When TiTa5C6 (space group P-3m1) is calculated with DFT (PBEsol), the formation energy is -0.74 eV/atom.
When TaFeSn2O6 (space group P4/mmm) is calculated with LAK (remark: not the ground state; doubtful: it includes the strain energy of another functional's geometry), the formation energy is -1.97 eV/atom.
When Ga3AlN4 (space group Cm) is calculated with PET-OMat-S (machine-learned potential), the formation energy is -0.75 eV/atom.
We ran PET-OMat-S (machine-learned potential) on AlIn4N3As2 (space group R3m) and found that its formation energy is -0.01 eV/atom.